DFT results

Compound; Symmetry; Case; Theory; Remark; Result; experiment
RuFeIrSi; F-43m; (110) surface, 8.3 Å film; HSE06; -; theoretical band gap E_g 0.00 eV; -
VMo₄(010) surface; C2/m, #12; 8.7 Å film; HSE06; -; theoretical band gap E_g 0.00 eV; -
ScBiS₃(100) surface; P2₁/m, #11; 12.2 Å film; HISS+SOC; -; valence band maximum below the vacuum level 7.66 eV; -
Au₃Sb₂; Ibam, #72; Sn on the Sb site, 1 in 12; LDA; -; near-Fermi-level density of states (DOS, window half-width ≈ 0.4 eV) 0.405 states/eV per atom; -
TiRh₃In₂; P4/mmm, #123; -; HSE06; -; average volume per atom 15.8 Å³/atom; -
MgGa5; C2/m; neutral B interstitial, 36-atom cell; HISS; -; near-Fermi-level density of states (DOS, window half-width ≈ 0.4 eV) 0.304 states/eV per atom; -
Fr3KCl4; Cmmm; -; PBEsol; -; heat of formation -1.91 eV/atom; -
Nb4V2Mo3; P-3m1; (10-10) surface, 15.5 Å film; r2SCAN+D3(BJ)-ATM+SOC; -; theoretical band gap E_g 0.00 eV; -
BaMgO₂(100) surface; P4/nmm, #129; 5.9 Å film; HISS; doubtful: it includes the strain energy of another functional's geometry; surface formation energy 1.06 J/m^2; -
GeS₂ (germanium disulphide); P4₂/nmc, #137; -; optB88-vdW; -; "theoretical widest band gap in the vicinity of the Fermi level 1.086 eV; theoretical E_gap (HOMO-LUMO) 1.086 eV"; GeS2 (amorphous): optical gap 3.07 eV (298 K, Tauc gap)
Pt₁₁Al₅; P2/m, #10; -; HISS; -; near-Fermi-level density of states (DOS, window half-width ≈ 0.4 eV) 0.269 states/eV per atom; -
KIBr2; R-3m; neutral I-on-Br antisite, 28-atom cell, from the pure elements; LDA; doubtful: it includes the strain energy of another functional's geometry; formation energy E_f 0.24 eV; -
TiTaNi2AlSi3; Pmm2; -; MACE-MPA-0 (machine-learned potential); -; bulk elastic modulus 163 GPa; -
Fe₂CoNi; R3m, #160; -; HISS; -; theoretical band gap E_g 0.00 eV; -
ordered CdS₀.₂₅Se₀.₇₅; Pm, #6; neutral Cd self-interstitial, 32-atom cell; LDA; -; "total spin moment m_s of the cell 0.000 μB; maximum local spin moment 0.000 μB"; -
Ru2PtGa3; P4/mmm; (110) surface, 8.6 Å film; r²SCAN; -; near-Fermi-level density of states (DOS, window half-width ≈ 0.2 eV) 0.684 states/eV per atom; -
CoNiCu₂; P6̄m2, #187; -; PBEsol; -; "near-Fermi-level density of states (DOS, window half-width ≈ 0.2 eV) 0.955 states/eV per atom; average v_F 3.008 10⁵ m/s; spin polarization around the Fermi energy -50.39 %; Hill-averaged shear modulus G_H 76.63 GPa; polycrystalline Young's modulus (Hill) 203.5 GPa; second-order elastic constant C11 329.3 GPa"; -
α-AgGaO2; R-3m; Au substituting for Ga, 1 in 7; PBEsol+U; -; "total spin moment m_s of the cell 2 μB; maximum local spin moment 0.786 μB"; -
Y₈Ti(101) surface; I4/mmm, #139; 8.8 Å film; r²SCAN; -; surface formation energy 1.04 J/m^2; -
Hf₄ZrRh; P4/mmm, #123; -; PBEsol; -; average volume per atom 20.1 Å³/atom; -
YWO₄; C2/c, #15; Ti on the Y site, 1 in 4; LDA+U; -; "near-Fermi-level density of states (DOS, window half-width ≈ 0.4 eV) 0.453 states/eV per atom; spin polarization around the Fermi energy 11.48 %; total spin moment m_s of the cell 2.627 μB; maximum local spin moment 1.049 μB"; -
Sr2AgAl; P21/m; (010) surface, 7.0 Å film; PBEsol; -; near-Fermi-level density of states (DOS, window half-width ≈ 0.2 eV) 0.751 states/eV per atom; -
Mg₂Cd₅HgS₈; Fmm2, #42; -; PBEsol; -; average volume per atom 24.2 Å³/atom; -
ZrSn₃S₇Se; Pm, #6; free-standing 2D crystal, 2 layers; r2SCAN+D3(BJ); -; theoretical band gap E_g 0.66 eV; -
TiMo₃Se₈; Pmm2, #25; Sb on the Se site (site 3 of 4), 1 in 16; r²SCAN; -; near-Fermi-level density of states (DOS, window half-width ≈ 0.4 eV) 0.497 states/eV per atom; -
Mn₈P₂Sb₅As; Cm, #8; -; MACE-MPA-0 (machine-learned potential); doubtful; "Hill-averaged shear modulus G_H 39.28 GPa; polycrystalline Young's modulus (Hill) 97.45 GPa; maximum phonon frequency at Γ (simulation cell) 251.5 1/cm; excess enthalpy over a mechanical mixture of Pm Mn₄PAs₃ and Pm Mn₄PSb₃ 34.20 meV per atom; Poisson's ratio (Hill) 0.240; isotropic aggregate V_P 4.065 km s⁻¹"; -
HfTiTaPd; P4mm; (110) surface, 6.8 Å film; HSE06; doubtful: it includes the strain energy of another functional's geometry; surface formation energy 2.13 J/m^2; -
MoRh3Al2; P4/mmm; -; r²SCAN; -; theoretical band gap E_g 0.00 eV; -
YInV₂O₈(100) surface; I4̄m2, #119; 10.5 Å film; PET-MAD-S 1.6 (machine-learned potential); -; surface formation energy 0.59 J/m^2; -
Ru₅Rh; Cm, #8; -; r²SCAN; -; minimum nearest-neighbour distance 2.616 Å; -
NbNiAl2; I-4m2; (100) surface, 7.5 Å film; PBEsol; -; near-Fermi-level density of states (DOS, window half-width ≈ 0.2 eV) 0.903 states/eV per atom; -
Mo₆PtGa; Pm3̄, #200; neutral missing Mo atom, 32-atom cell, from the pure elements; SevenNet-0 (machine-learned potential); -; formation energy E_f 1.84 eV; -